crystal & symmetry & system & functional & remark & result \\
\hline
OH-terminated amorphous Ta$_{2}$O$_{5}$ (4.7 OH nm⁻²) & - & reaction EtOH → OEt* + H* (by O-H scission; EtOH = ethanol), 1.27 nm² of surface per supercell & HSE06-D3(BJ)//r2SCAN+rVV10 & r2SCAN+rVV10 missed its lab check on barriers; a lower path may exist; one patch of a glass that a learned potential made; the slab has a lower form & E$_{a}$ from the adsorbed state 0.77 eV; E$_{TS}$ − E(separated reactants) -0.38 eV \\
hydroxylated (0001) surface of α-quartz SiO$_{2}$ (geminal silanols, 9.7 OH/nm²) & - & ordered monolayer of the aminosilane C16H34F3NSi (O-H* + R-SiMe2(NMe2) → O-SiMe2R* + HNMe2, R = 12,12,12-trifluorododecyl), 1.95 molecules/nm², 2 per cell & optB88-vdW on rev-vdW-DF2 geometries & this kind of calculation missed its lab check; such changes were mostly too negative & coating-induced vacuum level shift without band bending -0.11 eV \\
hydroxyl-terminated α-Al$_{2}$O$_{3}$(0001), 15.3 bridging OH per nm² & - & reaction O-H* + W(NtBu)2(NMe2)2 → O-W(NtBu)2(NMe2)* + HNMe2 (first ligand exchange), slab model with a 1.37 nm² lateral cell & HSE06-D3(BJ)//r2SCAN+rVV10 & r2SCAN+rVV10 missed its lab check on barriers; a lower path may exist & activation barrier from the adsorbed state 0.78 eV; saddle-point energy relative to the separated reactants -0.37 eV \\
the gas-phase ion-pair formation e⁻ + WOCl4(OMe2) → WCl4(OMe2)⁺ + O⁻ + e⁻ & - & - & B2GP-PLYP-D3(BJ)//ωB97X-D3(BJ) & not checked against measurements & thermochemical reaction threshold ΔE(0 K) 12.22 eV \\
cubic Ir & No. 225 & freestanding (111) thin film (t = 0.22 nm), number of atomic layers N = 1 & PBEsol on rescaled r2SCAN geometries & this method missed its lab check on elements' work functions; the relaxation wasn't fully converged & work function Φ 6.28 eV \\
reaction Al(CH3CH(CH2)CH3)2(Me-amd)* → Al(CH3CH(CH2)CH3)(Me-amd)* + CH3CH(CH2)CH3* on Al-terminated RuAl(100) & - & Me-amd: N,N'-dimethylacetamidinate & harmonic transition-state theory on optB88-vdW//rev-vdW-DF2 & the same calculation in rev-vdW-DF2 missed its lab check on barriers & decadic logarithm of the forward rate coefficient in s⁻¹ at 200 °C 7.7; decadic logarithm of the forward rate coefficient in s⁻¹ at 300 °C 8.7; decadic logarithm of the forward rate coefficient in s⁻¹ at 400 °C 9.5; log₁₀(k_−1/s⁻¹), reverse step, per site with θ = 1 for each reacting adsorbate, T = 300 °C 5.0; common logarithm of the reaction probability per molecule striking the surface from the gas at 300 °C 0.0 \\
aqueous oxidation of the Si-Si bond of Si(SiH3)(NH2)(OH)-SiH3 (a cluster model of silicon with nitrogen) by HO2⁻ & - & with 3 extra water molecules treated explicitly, 1 mol L⁻¹ etchant, oxidation via a multistep mechanism & ωB97M-V/SMD//B3LYP-D4 & this method missed its lab check & activation free energy at 25 °C (largest rise from the reactants or any earlier minimum) 24.3 kJ mol⁻¹; log10 of the pseudo-first-order Eyring rate constant per bond in s⁻¹ at 25 °C and 1 mol/L etchant 8.5; log k$_{2}$ (Eyring, per bond, k$_{2}$ in M⁻¹ s⁻¹, 25 °C, infinite dilution) 9.1 \\
NH$_{2}$* + O* → NH* + OH* on Cu(111) & - & - & optB88-vdW//rev-vdW-DF2 & the same calculation in rev-vdW-DF2 missed its lab check & activation energy E$_{a}$ (reference: reactants adsorbed separately) 0.78 eV \\
formation of Ta(HBr)(NH)* from Ta(NH$_{2}$)Br* on the N-terminated (10$\bar{1}$1) facet of ε-phase TaN & - & - & harmonic transition-state theory on optB88-vdW//rev-vdW-DF2 & the same calculation in rev-vdW-DF2 missed its lab check on barriers; only an estimate, as no saddle converged & decadic logarithm of the forward rate coefficient in s⁻¹ at 200 °C -13.0; decadic logarithm of the forward rate coefficient in s⁻¹ at 300 °C -8.2; decadic logarithm of the forward rate coefficient in s⁻¹ at 400 °C -4.8; log10 of the reverse rate constant in s⁻¹ at 300 °C 8.4 \\
5-atom Au cluster on the Mo(110) surface & - & lowest-energy structure found, unreacted with the surface & RPBE & the same calculation in r2SCAN+rVV10 missed its lab check & energy gain per atom on clustering of isolated adatoms (positive if clustering is favourable) -0.01 eV; energy per metal atom referenced to the bulk phase of the metal -0.68 eV; per-atom atomization energy of the supported cluster, to free atoms and the bare surface 3.13 eV; reaction energy for dissociation into adsorbed fragments of 3 and 2 atoms 0.07 eV \\
amorphous ternary oxide containing indium and zinc in a mole ratio of 2 to 1 & - & O atom (neighbours Zn at 1.97 Å (which has 4 O), In at 2.09 Å (3 O), In at 2.31 Å (6 O), In at 2.40 Å (5 O); 3.37 Å from the defect) at an O vacancy holding one H (charge 0; as H on metal; the missing O was bonded to 3 In; nearest metals In at 1.7 Å, Zn at 2.4 Å, In at 2.5 Å, Zn at 2.5 Å and Zn at 3.2 Å) & LAK on r2SCAN geometries & a learned potential made the glass; the structure isn't a minimum in HSE06; it may ionize in a larger cell; this form is never the stable one in HSE06 & s-like net spin within the atom's PAW radius 0.003 electrons; p-electron spin moment of the atom within its PAW sphere 0.066 electrons \\
gas-phase reaction InH2F → InH + HF & - & - & transition-state theory on ωB97M-V//PBE0-D3(BJ) & not checked against measurements & log10 k∞ (s⁻¹) at 200 °C -6.9; log10 k∞ (s⁻¹) at 300 °C -3.4; log10 k∞ (s⁻¹) at 400 °C -0.8 \\